Mn5VO8 [F-43m] / r2SCAN meta-GGA / maximum local magnetic moment 3.79 Bohr magnetons / magnetisation μ0M 1.06 T / spin polarization ratio at the Fermi energy (absolute value) 100 % / energy gain of the FM state over the most stable alternative spin configuration -30 meV per magnetic atom